{"compound": "HfTiS2", "space_group": "Imm2", "method": "v2-sregTM", "theoretical energy gap [eV]": 0.00}
{"compound": "TlPS₃", "space_group": "Immm", "method": "HSE06", "theoretical energy gap [eV]": 2.84}
{"compound": "pyrite-type FeTe₂", "space_group": "Pa3̄", "method": "PBEsol", "theoretical energy gap [eV]": 0.00, "expt.": "FeTe2 (Pnnm): band gap = 0.92 eV (thermal gap)"}
{"compound": "Ti₂C (titanium carbide)", "space_group": "Pnma", "system": "(100) surface plane, 19.8 Å film", "method": "r2SCAN", "theoretical energy gap [eV]": 0.00}